Simulation summary

α-cristobalite SiO2(101) surface with 4.9 single silanol groups per nm², band of the Si-O stretch of OH bonded to Hf and Si (one mode per cell) at the reacting site after the step Hf-O-H* + InMe3 → Hf-O-InMe2* + CH4 (earlier: HfCl4 binds at O-H and loses Cl as HCl, then H2O replaces the grafted group's Cl with OH, releasing HCl (three times)), 1.6 nm² supercell | PBEsol (remark: such values missed their lab check in r2SCAN+rVV10; noisy force constants; the product may have lower forms) | ω_harm 843 1/cm
Si(100)-(2×1)-H phase with all dimers doubly occupied as H–Si–Si–H, band of the antisymmetric deformation of CH3 bonded to C (mixed with the scissor of CH2 bonded to C and N; 15 modes per cell) at the reacting site after the step Si-H* + Hf(NEt2)4 → Si-Hf(NEt2)3* + HNEt2, 1.2 nm² supercell | rev-vdW-DF2 (remark: the product may have lower forms) | ω_harm (intensity-weighted mean) 1427 1/cm
a-InGaZnO4 terminated by OH at an areal density of 6.9 nm⁻², band of the antisymmetric Zn-O stretch of O bonded to two Zn and Zr (one mode per cell) at the reacting site before the step O-ZrCl3* + H2O → O-ZrCl2(OH)* + HCl (earlier: ZrCl4 binds at O-H and loses Cl as HCl), 1.2 nm² supercell | PBEsol (remark: such values missed their lab check in r2SCAN+rVV10; one small patch, and a learned potential made the glass; other bonds also changed, which the equation doesn't show; less sure, as it couples to atoms that were held) | ω_harm 447 1/cm
Mo(110), with half a layer of O in threefold hollows (2×1), band of the rock of CH3 bonded to N (mixed with the antisymmetric N-C stretch of CH3 bonded to N; the 3rd highest in wavenumber of 4 such; 2 modes per cell) at the reacting site after the step SiMe3(NMe2) → SiMe3* + NMe2*, 1.1 nm² cell | r2SCAN+rVV10 (remark: such values missed their lab check in r2SCAN+rVV10; the product may have lower forms) | ω_harm (intensity-weighted mean) 1097 1/cm
β-Si3N4(0001) with surface densities of 6.0 nm⁻² for NH2 and 6.0 nm⁻² for NH, band of the C-C stretch of CH3 bonded to C (mixed with the N-C stretch of CH3 bonded to N; the higher in wavenumber of 2 such; 2 modes per cell) at the reacting site before the step N-Hf(NH2)(NEtMe)2* + NH3 → N-Hf(NH2)2(NEtMe)* + HNEtMe (earlier: Hf(NEtMe)4 binds at N-H and loses NEtMe as HNEtMe, then NH3 replaces the grafted group's NEtMe with NH2, releasing HNEtMe), 1.5 nm² supercell | r2SCAN+rVV10 (remark: such values missed their lab check in r2SCAN+rVV10) | ω_harm (intensity-weighted mean) 1049 1/cm
uncovered (0001) face of ruthenium, band of the bend of CH bonded to two C and Ru (mixed with the bend of CH bonded to two C and two Ru; the 2nd highest in wavenumber of 6 such; one mode per cell) at the reacting site before the step C5H5* → C5H4* + H* (earlier: Cp is adsorbed alone), 1.0 nm² supercell | rev-vdW-DF2 (remark: such values missed their lab check in r2SCAN+rVV10) | ω_harm 1210 1/cm